Calculated properties

Compound; Symmetry; System; Theory; Remark; Electron band mass [m0]
C2H8CaN2O4Te2; P21/c; at 8 GPa; rVV10; -; 1.60
C15H10O2; P-1; at 1.5 GPa; r2SCAN+D3(BJ); doubtful; 2.77
Na2O4Pt3; Immm; -; GGA-PBEsol; doubtful; 0.93
LiSe2V; R3m; (0001) biaxial strain, ε = +1.5%; HSE06; -; 0.56
Ag2Cl6Pu; C2/m; -; GGA-PBEsol; doubtful: the gap is so narrow that the bands may be inverted; 5.08
GdAgOSe; P4/nmm; -; PBEsol+U; -; 0.18
IPbSbSe2; C2/m; at p = 6 GPa; GGA-PBEsol; -; 0.20
Ga4O7Sn; Pc; -; GGA-PBEsol; -; 0.65
Cl2OZn2; Fddd; uniaxial [001] strain of +1.5%; r²SCAN; -; 0.32
HfS3Se3Zr2; R3; uniaxial [11-20] strain of -0.5%; r2SCAN+D3(BJ); doubtful; 0.59
BiK2O4Sb; C2; -; HSE06; -; 0.59
BrLaNiO6; P312; -; r2SCAN+rVV10; not the ground state; 1.21
montroydite (HgO); -; (010) biaxial strain, ε = -1.6%; LMBJ; -; 1.41
Bi2HgO4; C2/m; -; PBEsol+D3(BJ); doubtful; 0.65
AgAlO8Se2; C2/m; at p = 2 GPa; HLE17; -; 0.61
Al2SeSn; I-42d; -; TM; -; 0.34
Mg2LaTaO6; R-3; -; r2SCAN+rVV10; doubtful; 1.20
Cs2F6Mn; P-3m1; -; LDA; doubtful; 7.06
PbZn3S2Se2; Pmm2; -; GGA-PBEsol; -; 0.37
Cl6RbTa; C2/m; -; rSCAN; doubtful; 1.83
F4Si; C2/c; -; rVV10; -; 0.63
O8SnTi3; P2; uniaxial [100] strain of -0.75%; r²SCAN; -; 1.54
Cs2NaMnClF5; I4mm; -; GGA-PBEsol; -; 4.33
C2Cl2FNS; P212121; -; HSE06+D3; -; 2.83